{"compound": "electron-impact cracking of GeCl₃(OCH₂CF₃) gas to GeCl₃⁺ + OCH₂CF₃ + 2e⁻", "method": "r²SCAN-D4//ωB97X-D3(BJ)", "remark": "not checked against measurements", "thermodynamic threshold energy at 0 K [eV]": 11.96}